{"compound": "tetragonal Al2CuRh", "space_group": "P4/mmm", "method": "PBEsol", "ΔEf [eV per atom]": -0.66}
{"compound": "tetragonal PbCsBr3", "space_group": "I4/mcm", "method": "HSE06@PBE", "computed lowest direct bandgap [eV]": 2.506}
{"compound": "trigonal BAl2N3", "space_group": "P3m1", "method": "r2SCAN", "remark": "without LO-TO splitting", "highest-frequency Γ mode without LO–TO splitting [cm^-1]": 1095}
{"compound": "monoclinic InSc5N6", "space_group": "C2/m", "system": "+3% biaxial strain in the (001) plane, other dimensions held", "method": "PBEsol", "nearest-neighbor distance averaged over all atoms [angstrom]": 2.239, "shortest center-to-vertex distance in the Sc coordination polyhedron [angstrom]": 2.205, "longest Sc–X distance (X = first-shell neighbor) [angstrom]": 2.337}
{"compound": "trigonal Mo3WS7Te", "space_group": "P3m1", "system": "+2% biaxial strain in the (0001) plane", "method": "GFN1-xTB (tight binding)", "volume per atom [A^3/atom]": 18.3}
{"compound": "triclinic TaCo3Na2O8", "space_group": "P1", "method": "PBE+U", "lattice parameter along the a axis [angstrom]": 5.920, "lattice parameter b [angstrom]": 6.376, "unit-cell edge length c [angstrom]": 10.08}
{"compound": "PtWS2Te2", "space_group": "P3m1", "method": "rev-vdW-DF2", "ΔEf [eV per atom]": -0.31}
{"compound": "rhombohedral Mn2PBr", "space_group": "R-3m", "method": "r2SCAN", "remark": "not the ground state", "magnetic moment per atom [μ_B/atom]": 1.58}
{"compound": "monoclinic Cs3BrI2", "space_group": "C2/m", "system": "at 3 GPa", "method": "PBEsol", "effective mass of electrons [m_0]": 0.45}
{"compound": "tetragonal MnAg2GeTe4", "space_group": "I-42m", "method": "PET-OMat-S (machine-learned potential)", "remark": "not the ground state", "ΔEf [eV per atom]": 0.09}
{"compound": "ZrYCl2", "system": "two-dimensional crystal, +1.2% biaxial strain in its plane", "method": "r2SCAN", "remark": "doubtful", "E_vac − EF [eV]": 4.89}
{"compound": "CdSiN2", "space_group": "P-6m2", "system": "on the lattice of ZnSiN2", "method": "PBE", "near-Fermi-level density of states (DOS, window half-width ≈ 0.2 eV) [states/eV per atom]": 0.429, "mean magnitude of the group velocity on the Fermi surface [10⁵ m/s]": 3.989}